{"formula": "B4N3P", "sg": "Cm", "xc": "vdW-DF-C09", "average electron effective mass [m₀]": 0.36}
{"formula": "Ga2Sc3N5", "sg": "C2/m", "xc": "r²SCAN+rVV10", "remark": "doubtful: it includes the strain energy of another functional's geometry", "formation energy from the elements [eV per atom]": -1.45}
{"formula": "half-Heusler TiIrAs", "xc": "WC", "mean atomic volume [Å^3/atom]": 17.0}
{"formula": "gold", "sg": "Fm-3m", "case": "+1% uniaxial strain parallel to [110]", "xc": "PBEsol", "near-Fermi-level density of states (DOS, window half-width ≈ 0.2 eV) [states/eV per atom]": 0.285, "mean Fermi velocity ⟨v_F⟩ [10⁵ m/s]": 13.34, "Drude ħω_p (rms average over x, y and z) [eV]": 8.922, "ρ_0λ averaged over transport directions [10⁻¹⁶ Ω m²]": 8.377, "E_strain [meV per atom]": 0.300, "axial stress under uniaxial loading (tensile positive) [GPa]": 0.653, "observed": "unstrained Au (Fm-3m): plasma energy = 9.01 eV (unscreened Drude value)"}